DFT results

We ran GAM on Sc8Sn3Bi (space group #107) (remark: doubtful: it includes the strain energy of another functional's geometry) and found that its ΔE_mix vs. P4/nmm Sc2Sn and P4/nmm Sc2Bi is -8.080 meV atom⁻¹.